DFT results

## monoclinic TaTi2YO8 [#12]
r²SCAN + SOC results
valence-band spin splitting Δv: 0.00 meV
linear spin-splitting coefficient for holes: 0.00 eV Å
conduction-electron spin splitting: 0.00 meV
spin-splitting coefficient αCB: 0.00 eV Å

## monoclinic C6H16AuBF4N4 [#15]
r²SCAN + SOC results
valence-band spin splitting Δv: 0.00 meV
linear spin-splitting coefficient for holes: 0.00 eV Å
conduction-electron spin splitting: 0.00 meV
spin-splitting coefficient αCB: 0.00 eV Å

## monoclinic TlRbCs2F4 [#10]
r²SCAN + SOC results
valence-band spin splitting Δv: 0.00 meV
linear spin-splitting coefficient for holes: 0.00 eV Å
conduction-electron spin splitting: 0.00 meV
spin-splitting coefficient αCB: 0.00 eV Å

## triclinic C11H9AgClN3S [#2]
r²SCAN + SOC results
valence-band spin splitting Δv: 0.00 meV
linear spin-splitting coefficient for holes: 0.00 eV Å
conduction-electron spin splitting: 0.00 meV
spin-splitting coefficient αCB: 0.00 eV Å

## C4H10N2O2 [Pnma]
r²SCAN + SOC results
valence-band spin splitting Δv: 0.00 meV
linear spin-splitting coefficient for holes: 0.00 eV Å
conduction-electron spin splitting: 0.00 meV
spin-splitting coefficient αCB: 0.00 eV Å

## AgH2As3O9 [P-1]
r²SCAN + SOC results
valence-band spin splitting Δv: 0.00 meV
linear spin-splitting coefficient for holes: 0.00 eV Å
conduction-electron spin splitting: 0.00 meV
spin-splitting coefficient αCB: 0.00 eV Å

## triclinic C18H14BrNO2 [#2]
r²SCAN + SOC results
valence-band spin splitting Δv: 0.00 meV
linear spin-splitting coefficient for holes: 0.00 eV Å
conduction-electron spin splitting: 0.00 meV
spin-splitting coefficient αCB: 0.00 eV Å

## monoclinic UCsO3Cl [#11]
r²SCAN + SOC results
valence-band spin splitting Δv: 0.00 meV
linear spin-splitting coefficient for holes: 0.00 eV Å
conduction-electron spin splitting: 0.00 meV
spin-splitting coefficient αCB: 0.00 eV Å

## triclinic (UO2)2(C2O4)(OH)2·2H2O [#2]
r²SCAN + SOC results
valence-band spin splitting Δv: 0.00 meV
linear spin-splitting coefficient for holes: 0.00 eV Å
conduction-electron spin splitting: 0.00 meV
spin-splitting coefficient αCB: 0.00 eV Å

## orthorhombic Na5PS4Cl2 [#38]
r²SCAN + SOC results
valence-band spin splitting Δv: 0.00 meV
conduction-electron spin splitting: 0.00 meV

## monoclinic magnesium bichromate [#4]
r²SCAN + SOC results
valence-band spin splitting Δv: 0.00 meV
conduction-electron spin splitting: 0.00 meV

## monoclinic SnPb5Se6 [#12]
r²SCAN + SOC results
valence-band spin splitting Δv: 0.00 meV
linear spin-splitting coefficient for holes: 0.00 eV Å
conduction-electron spin splitting: 0.00 meV
spin-splitting coefficient αCB: 0.00 eV Å

## tetragonal PbRbI2F [#123]
r²SCAN + SOC results
valence-band spin splitting Δv: 0.00 meV
linear spin-splitting coefficient for holes: 0.00 eV Å
conduction-electron spin splitting: 0.00 meV
spin-splitting coefficient αCB: 0.00 eV Å

## monoclinic PtN2H8O2Cl2 [#11]
r²SCAN + SOC results
valence-band spin splitting Δv: 0.00 meV
linear spin-splitting coefficient for holes: 0.00 eV Å
conduction-electron spin splitting: 0.00 meV
spin-splitting coefficient αCB: 0.00 eV Å

## orthorhombic KHg2SO3Cl3 [#36]
r²SCAN + SOC results
valence-band spin splitting Δv: 5 meV
linear spin-splitting coefficient for holes: 0.11 eV Å
conduction-electron spin splitting: 0.00 meV

## monoclinic KAsH [#12]
r²SCAN + SOC results
valence-band spin splitting Δv: 0.00 meV
linear spin-splitting coefficient for holes: 0.00 eV Å
conduction-electron spin splitting: 0.00 meV
spin-splitting coefficient αCB: 0.00 eV Å